When orthorhombic SrSnSeS (Pmm2) is calculated with r²SCAN+rVV10, the minimum Sn–S interatomic distance is 2.72 Å, the minimum Sn–Se interatomic distance is 3.00 Å and the minimum Sr–S interatomic distance is 3.02 Å. When trigonal GdYMn₂Cl₂ (P3m1) is calculated with r²SCAN+rVV10, the first-neighbor distance r(Mn–Mn) is 2.27 Å, the minimum Y–Cl interatomic distance is 2.79 Å and the minimum Gd–Cl interatomic distance is 2.81 Å. When Mn5Ga2Al (I4/mmm) is calculated with r2SCAN, the minimum Mn–Ga interatomic distance is 2.65 Å, the minimum Mn–Al interatomic distance is 2.69 Å and the first-neighbor distance r(Mn–Mn) is 2.69 Å. We ran r²SCAN+U on Cu2CoF6 (P-1) and found that its minimum Cu–F interatomic distance is 1.84 Å and its minimum Co–F interatomic distance is 1.97 Å. We ran r2SCAN on monoclinic La₈IrCu₂ (C2/m) and found that its minimum La–Ir interatomic distance is 2.82 Å and its minimum La–Cu interatomic distance is 2.93 Å. When triclinic MoTe₄Br (P1̄) is calculated with r²SCAN+rVV10, the first-neighbor distance r(Te–Te) is 2.68 Å, the minimum Mo–Te interatomic distance is 2.73 Å and the minimum Te–Br interatomic distance is 2.97 Å. When hexagonal Zr₆InBi₂ (P6̄2m) is calculated with r2SCAN, the minimum Zr–In interatomic distance is 2.82 Å and the minimum Zr–Bi interatomic distance is 2.98 Å. We ran r2SCAN on Ba2AgAu3 (Fmmm) and found that its minimum Ag–Au interatomic distance is 2.77 Å and its minimum Ba–Au interatomic distance is 3.49 Å. When orthorhombic PbGa₂Br₄ (Cmmm) is calculated with r²SCAN+rVV10, the minimum Pb–Br interatomic distance is 3.04 Å and the minimum Ga–Br interatomic distance is 3.08 Å. When Ga2Sn2Bi (P4/mbm) is calculated with r²SCAN+rVV10, the minimum Ga–Sn interatomic distance is 3.01 Å and the minimum Sn–Bi interatomic distance is 3.25 Å. When orthorhombic LuPu₂O₆ (Immm) is calculated with r²SCAN+U, the minimum Pu–O interatomic distance is 2.26 Å and the minimum Lu–O interatomic distance is 2.31 Å. We ran r²SCAN+rVV10 on beta-lithium aluminum hydride and found that its minimum Al–H interatomic distance is 1.64 Å and its minimum Li–H interatomic distance is 2.04 Å. When orthorhombic Co₂Pt (Immm) is calculated with r2SCAN, the first-neighbor distance r(Co–Co) is 2.52 Å and the minimum Co–Pt interatomic distance is 2.58 Å. We ran r2SCAN on rhombohedral Sr₂Cu₁₂Zn₅ (R3̄m) and found that its first-neighbor distance r(Zn–Zn) is 2.47 Å, its minimum Cu–Zn interatomic distance is 2.49 Å and its minimum Sr–Cu interatomic distance is 3.13 Å. We ran r2SCAN on tetragonal RaBe₂P₂ (I4/mmm) and found that its minimum Be–P interatomic distance is 2.26 Å and its minimum Ra–P interatomic distance is 3.38 Å. When rhombohedral Li₃PaNp₃S₈ (R3̄m) is calculated with r2SCAN, the minimum Pa–S interatomic distance is 2.73 Å, the minimum Li–S interatomic distance is 2.78 Å and the minimum Np–S interatomic distance is 2.80 Å. We ran r²SCAN+rVV10 on monoclinic C₆H₅ClN₂O (P2₁/c) and found that its minimum H–N interatomic distance is 1.02 Å, its minimum C–H interatomic distance is 1.08 Å, its minimum C–O interatomic distance is 1.24 Å, its minimum C–N interatomic distance is 1.32 Å, its first-neighbor distance r(C–C) is 1.39 Å and its minimum C–Cl interatomic distance is 1.74 Å. We ran r2SCAN on Zr5TaZn4 (P4/mmm) and found that its minimum Zr–Zn interatomic distance is 2.88 Å and its minimum Zr–Ta interatomic distance is 2.98 Å. When rhombohedral NaNpI₆ (R3̄) is calculated with r²SCAN+rVV10, the minimum Np–I interatomic distance is 2.93 Å and the minimum Na–I interatomic distance is 3.17 Å. We ran r²SCAN+rVV10 on monoclinic RbSrMgBr₅ (C2/c) and found that its minimum Mg–Br interatomic distance is 2.49 Å, its minimum Sr–Br interatomic distance is 2.92 Å and its minimum Rb–Br interatomic distance is 3.30 Å. We ran r²SCAN+rVV10 on orthorhombic K₃Al₂Bi₃ (Cmcm) and found that its minimum Al–Bi interatomic distance is 2.74 Å and its minimum K–Bi interatomic distance is 3.48 Å. We ran r²SCAN+U on triclinic Cu₃TaNbO₈ (P1) and found that its minimum Nb–O interatomic distance is 1.85 Å, its minimum Ta–O interatomic distance is 1.86 Å and its minimum Cu–O interatomic distance is 1.92 Å. We ran r²SCAN+U on orthorhombic Y₃VO₆ (Cmc2₁) and found that its minimum V–O interatomic distance is 1.89 Å and its minimum Y–O interatomic distance is 2.22 Å. When orthorhombic FeIrZn (Imm2) is calculated with r2SCAN, the minimum Fe–Zn interatomic distance is 2.60 Å and the minimum Fe–Ir interatomic distance is 2.63 Å. When tetragonal Ag₂CuSn (P4/mmm) is calculated with r2SCAN, the first-neighbor distance r(Ag–Ag) is 2.85 Å and the minimum Cu–Sn interatomic distance is 2.85 Å. When orthorhombic Zr₂ZnSi (Amm2) is calculated with r2SCAN, the minimum Zn–Si interatomic distance is 2.44 Å, the minimum Zr–Si interatomic distance is 2.78 Å and the minimum Zr–Zn interatomic distance is 2.79 Å. When trigonal NaCaYCl₆ (P3̄1c) is calculated with r²SCAN+rVV10, the minimum Y–Cl interatomic distance is 2.64 Å, the minimum Ca–Cl interatomic distance is 2.72 Å and the minimum Na–Cl interatomic distance is 2.83 Å. When C6H4KN3O3S (P212121) is calculated with r²SCAN+rVV10, the minimum C–H interatomic distance is 1.08 Å, the first-neighbor distance r(N–N) is 1.13 Å, the first-neighbor distance r(C–C) is 1.39 Å, the minimum O–S interatomic distance is 1.46 Å and the minimum K–O interatomic distance is 2.63 Å. We ran r2SCAN on SrCaPdCu (Amm2) and found that its minimum Pd–Cu interatomic distance is 2.58 Å, its minimum Ca–Cu interatomic distance is 3.02 Å and its minimum Sr–Pd interatomic distance is 3.17 Å. We ran r2SCAN on hexagonal SrHgCd (P6̄m2) and found that its minimum Hg–Cd interatomic distance is 2.89 Å and its minimum Sr–Hg interatomic distance is 3.52 Å. We ran r2SCAN on Sr2Au3Zn4Bi (P-4m2) and found that its minimum Au–Zn interatomic distance is 2.52 Å, its minimum Zn–Bi interatomic distance is 2.79 Å and its minimum Sr–Zn interatomic distance is 3.42 Å. We ran r²SCAN+U on orthorhombic InPuO₄ (Cmmm) and found that its minimum Pu–O interatomic distance is 2.07 Å and its minimum In–O interatomic distance is 2.14 Å.